First-principles data

Calculations on CsCl-type MgLa with r²SCAN yield a surface energy γ of the lowest-energy face in its most stable termination of 0.84 J/m2 and a Φ (lowest-energy face, lowest-energy termination) of 3.27 eV. With r²SCAN, we obtain for CuTl2Pb2 (space group P4bm) a modulus of rigidity (G) of 7 GPa and a Young modulus of 20 GPa. With r2SCAN+rVV10, we obtain for Y2CClF (space group R3m, no. 160) a ρ of 4.49 g/cm^3 and an E_coh of 5.99 eV atom⁻¹. With r²SCAN, we obtain for magnesium indate (space group P4_122, no. 91) a modulus of rigidity (G) of 58 GPa and a Young modulus of 155 GPa. With HSE, we obtain for rhombohedral calcium monouranate a calculated band gap of 3.89 eV. With r²SCAN, we obtain for CoMn5V4 (space group C2/m, no. 12) a ρ of 6.92 g/cm^3, a decomposition energy (negative if stable) of 7 meV/atom, an E_coh of 4.17 eV atom⁻¹ and a total density of states (TDOS) at EF of 0.50 per eV per atom. Calculations on BaSc4Ir3Zn (space group P4/nmm) with GGA-PBEsol yield a ρ of 8.73 g/cm^3, a decomposition energy (negative if stable) of 65 meV/atom and a total density of states (TDOS) at EF of 0.40 per eV per atom. Calculations on AgB3O5 (space group Pna21) with r²SCAN yield a bulk modulus B of 112 GPa. Calculations on ordered Ga0.5Al15.5Sb19 (space group R3, no. 146) with derived from HSE06, and from the study of doping limits (r2SCAN+rVV10, against HSE06's band edges) yield a separation of the n-type and p-type Fermi-level pinning energies of 0.56 eV. With r²SCAN, we obtain for the (001) face of alpha-molybdenum monoboride (slab: large) a fluorine adsorption energy calculated with the r²SCAN functional of -0.83 eV. Calculations on Pd3Ti (space group I4/mmm, no. 139) with r²SCAN yield a calculated band gap of 0.00 eV. Calculations on PbCa7O8 (space group Fm-3m, no. 225) with r²SCAN yield a bulk modulus B of 114 GPa. Calculations on CaSrLi3PN4 (space group P2_1/m, no. 11) with HSE yield a calculated band gap of 3.47 eV. Calculations on LaBiO4 (space group P21/c) with r²SCAN yield a magnetic moment per atom of 0.00 μB per atom. With derived from HSE06, and from the study of a defect (r2SCAN, against HSE06's band edges), we obtain for an Al substitutional on Ti in cation-ordered orthorhombic zinc titanium nitride an energy separation between the dopant's acceptor level and the closer band edge of 0.38 eV. With r²SCAN, we obtain for NaBe2Ge3P7 (space group Pmmn) a magnetic moment per atom of 0.00 μB per atom. With r²SCAN, we obtain for the (3-12) face of Nb5Ti14O4N17 (space group P-1, no. 2) an E_vac − EF of 2.87 eV. With LDA, we obtain for SnLi4 (space group I4/m, no. 87) a ρ of 2.90 g/cm^3, a decomposition energy (negative if stable) of 16 meV/atom and a total density of states (TDOS) at EF of 0.16 per eV per atom. With r²SCAN, we obtain for Zr3SiB4 (space group P-6m2) a ρ of 5.77 g/cm^3, a decomposition energy (negative if stable) of 120 meV/atom, an E_coh of 6.74 eV atom⁻¹ and a total density of states (TDOS) at EF of 0.19 per eV per atom. Calculations on BiNb5O15 (space group P-1) with HSE yield a calculated band gap of 2.39 eV. Calculations on germanium(II) sulfide (space group Pm, no. 6) with r2SCAN+rVV10 yield a magnetic moment per atom of 0.00 μB per atom. Calculations on ScBiSr2O6 (space group P2_1/c, no. 14) with r²SCAN yield a modulus of rigidity (G) of 78 GPa and a Young modulus of 197 GPa. With HSE, we obtain for CuHgTeI (space group Pna21) a calculated direct gap Eg^dir of 1.71 eV. Calculations on ZrIn2N2 (space group P-3m1, no. 164) with r²SCAN yield a ρ of 6.13 g/cm^3, a decomposition energy (negative if stable) of 200 meV/atom, an E_coh of 4.68 eV atom⁻¹ and a total density of states (TDOS) at EF of 0.31 per eV per atom. With r2SCAN+rVV10, we obtain for Mo2NbCuSe6 (space group Pm, no. 6) a ρ of 6.90 g/cm^3, a decomposition energy (negative if stable) of 27 meV/atom and an E_coh of 4.65 eV atom⁻¹. With r²SCAN, we obtain for the (110) face of ordered Mg0.5Hg0.5SiN2 (space group I-4, no. 82) a surface energy γ of 1.92 J/m2. With r²SCAN, we obtain for Pd4SrNaSi4 (space group P4mm, no. 99) an atomic volume of 17.8 A^3/atom. Calculations on the (10-10) face of MoTaTi (space group P3m1, no. 156) with r²SCAN yield a surface energy γ of 2.71 J/m2. Calculations on dibarium silicate (space group P6_3, no. 173) with HSE yield a calculated band gap of 5.99 eV. With r²SCAN, we obtain for plumbic oxide (space group P-1, no. 2) a ρ of 8.63 g/cm^3, a decomposition energy (negative if stable) of 80 meV/atom, an E_coh of 3.72 eV atom⁻¹ and a total density of states (TDOS) at EF of 0.03 per eV per atom. Experiment gives PbO2 (P42/mnm) a cohesive energy of 232 kcal/mol. Experiment gives PbO2 (β, P42/mnm) a density of 9.375 g/cm³ (single crystal). With r²SCAN, we obtain for Al2Nd3NaO8 (space group Amm2, no. 38) an atomic volume of 11.9 A^3/atom. Calculations on selenious anhydride (space group Pbcm, no. 57) with r²SCAN yield a bulk modulus B of 23 GPa.